CdGePAs (space group Cc), (010) surface, 8.2 Å film / SevenNet-0 (machine-learned potential) / surface energy: 0.45 J/m^2
Hf₅ZrMnZn₅ intermetallic (space group No. 44) / SevenNet-0 (machine-learned potential) / formation enthalpy: -0.21 eV/atom
BaSr3La2O6 (space group C2) / r²SCAN / atomic volume: 17.7 Å³ per atom
NaLa₂TlTe₄ (sodium lanthanum thallium telluride) (space group No. 10), neutral Cu in an interstitial position (Cuᵢ), 32-atom supercell / GGA-PBEsol / calculated maximum gap around the Fermi energy: 0.731 eV / calculated energy gap between occupied and unoccupied states: 0.000 eV
C2 Ge1 Si1 (space group No. 8) / PET-OMat-S (machine-learned potential) / atomic volume: 11.3 Å³ per atom
Sc₃O (scandium oxide) (space group No. 193), neutral C in an interstitial position (Cᵢ), 24-site supercell, μ_Sc at the Sc-rich limit / OFR2 (remark: doubtful: it includes the strain energy of another functional's geometry) / ΔEf: -1.53 eV
As4 Ga4 In1 N1 (space group No. 160), (112̄0) facet, slab thickness = 5.9 Å / r²SCAN / electron affinity χ: 4.45 eV
Ti₂GaC MAX phase, substitutional vanadium impurity at the Ti site, 1 of 16 replaced / MS-PBEl (remark: doubtful: it includes the strain energy of another functional's geometry) / substitutional energy: 0.43 eV
Y2RuNiGa4 (space group Amm2), La substituting for Y (next to 10 Ga and 3 Ni), 1 in 8 / GGA-PBEsol / DOS within ~0.4 eV of EF: 0.609 states/eV per atom
MgCdS2 (space group P-4m2) / rVV10 / atomic volume: 24.4 Å³ per atom
LuGaC (lutetium gallium carbide) (space group No. 11) / GGA-PBEsol / K0: 116 GPa
LaAuGaAl₂ intermetallic (space group No. 44), (100) facet, slab thickness = 6.5 Å / SCAN+rVV10 / WF: 3.97 eV
MgV₂O₆ (magnesium vanadium oxide) (space group No. 12), substitutional Br impurity at the O site (Br_O) (2-fold site), 1 of 36 replaced / N12 (remark: doubtful: this method may have relaxed the cell to another structure than the given one) / calculated maximum gap around the Fermi energy: 1.745 eV / calculated energy gap between occupied and unoccupied states: 0.388 eV
NbVMo₂F₁₂ (niobium vanadium molybdenum fluoride) (space group No. 139) / GGA-PBEsol (remark: not the ground state; doubtful: the cell and its end members may not have kept one structure) / mixing energy relative to VMoF₆ and NbMoF₆ in the P4/mmm structure: -1.864 meV atom⁻¹
At1 Cs4 O5 (space group No. 79), substitutional F impurity at the O site (F_O) (site 2 of 2), 1 of 15 replaced / MS-PBEl / DOS within ~0.4 eV of EF: 0.196 states/eV per atom
VGe2 (space group I4/mmm), neutral O interstitial, 27-atom cell / DFT-LDA / DOS within ~0.4 eV of EF: 0.485 states/eV per atom